{"formula": "low quartz (silicon dioxide)", "case": "O-site P, total magnetic moment 1 μB for q = 0 and 0 μB for q = -1", "xc": "r2SCAN", "ΔQ (0/-1) [amu^½ Å]": 1.78, "maximum atomic displacement between charge states 0 and -1 [angstrom]": 0.14}
{"formula": "monoclinic HfO2", "sg": "P21/c", "case": "Ag on Hf's site, net spin 1 μB at charge -2 and 0 μB at charge -3", "xc": "DD-r2SCAN", "ΔQ (-2/-3) [amu^½ Å]": 4.51, "maximum atomic displacement between charge states -2 and -3 [angstrom]": 0.39}